At the r²SCAN+rVV10 level, the Ni8 Si2 Zn1 (001) surface (space group Immm, No. 71) (15.8 Å thick layer) shows a DOS near EF (about ±0.2 eV) of 0.887 states/eV per atom.